{"compound": "Zn3STe2", "space_group": "P3m1", "method": "r2SCAN", "lattice constant a [Å]": 4.165, "length of lattice vector c [Å]": 10.18, "D_calc [g/cm³]": 5.249, "avg. NN distance r_NN [Å]": 2.488}